First-principles data

## single Li atom on freestanding 1H-MoTe₂ monolayer with one Te vacancy in the top Te layer, at the transition state for passing through
r²SCAN+rVV10 results
height above the sheet's mid-plane: -0.89 Å
Bader charge of Li: 0.80 e
Hirshfeld moment of Li: 0.03 μB
net spin moment: 1 μB
shortest Li-Te distance: 2.39 Å
shortest Li-Mo distance: 2.44 Å

## one Pd atom on free-standing monolayer 1H-MoS2 with one S vacancy in the upper face, at 2% biaxial tension, where it lands from above
r²SCAN+rVV10 results
remark: this method missed its lab check
height above the sheet's mid-plane: 1.82 Å

## Mn/h-BN free-standing monolayer with a pentagon-heptagon grain boundary, tilt angle 21.8°, homoelemental B-B bonds (one Mn atom), where it lands from above
r²SCAN+rVV10 results
remark: this method missed its lab check
height above the sheet's mid-plane: 2.25 Å

## isolated Bi atom on free-standing monolayer octahedral (1T) PtSe₂ with one Pt site vacant, where it lands from below
r²SCAN+rVV10 results
remark: this method missed its lab check
height above the sheet's mid-plane: -1.72 Å

## Ti single atom + V_S(top) in free-standing GaS monolayer, where it lands from below
r²SCAN+rVV10 results
remark: this method missed its lab check
height above the sheet's mid-plane: -3.67 Å

## one Mg atom on free-standing monolayer h-BN with a 21.8° tilt boundary of pentagons and heptagons, with B-B bonds, at the transition state for passing through
r²SCAN+rVV10 results
height above the sheet's mid-plane: 0.29 Å
Bader charge of Mg: 1.64 e
Hirshfeld moment of Mg: 0.00 μB
net spin moment: 0 μB
shortest Mg-N distance: 1.84 Å
shortest Mg-B distance: 2.00 Å

## single Cd atom on freestanding 1T-PtSe₂ monolayer with one Se vacancy in the top Se layer, where it lands from above
r²SCAN+rVV10 results
remark: this method missed its lab check
height above the sheet's mid-plane: 1.52 Å

## Al/h-BN free-standing monolayer with a pentagon-heptagon grain boundary, tilt angle 21.8°, homoelemental N-N bonds (one Al atom), where it lands from below
r²SCAN+rVV10 results
remark: this method missed its lab check
height above the sheet's mid-plane: -2.44 Å

## single Ti atom on freestanding 1T-ZrS₂ monolayer with one S vacancy in the top S layer, at the transition state for passing through
r²SCAN+rVV10 results
height above the sheet's mid-plane: -0.54 Å
Bader charge of Ti: 1.45 e
Hirshfeld moment of Ti: 0.65 μB
net spin moment: 2 μB
shortest Ti-S distance: 2.30 Å
shortest Ti-Zr distance: 2.89 Å

## one Ti atom on free-standing monolayer h-BN with a 21.8° tilt boundary of pentagons and heptagons, with B-B bonds, at the transition state for passing through
r²SCAN+rVV10 results
height above the sheet's mid-plane: 0.06 Å
Bader charge of Ti: 1.40 e
Hirshfeld moment of Ti: 1.03 μB
net spin moment: 2 μB
shortest Ti-N distance: 1.87 Å
shortest Ti-B distance: 1.98 Å

## one Cu atom on free-standing monolayer 1H-MoS2 with one S vacancy in the upper face, where it lands from above
r²SCAN+rVV10 results
remark: this method missed its lab check
height above the sheet's mid-plane: 1.81 Å

## single Ta atom on freestanding 1T-ZrS₂ monolayer with one S vacancy in the top S layer, at the transition state for passing through
r²SCAN+rVV10 results
height above the sheet's mid-plane: 1.02 Å
Bader charge of Ta: 1.23 e
Hirshfeld moment of Ta: 0.42 μB
net spin moment: 1 μB
shortest Ta-S distance: 2.39 Å
shortest Ta-Zr distance: 2.86 Å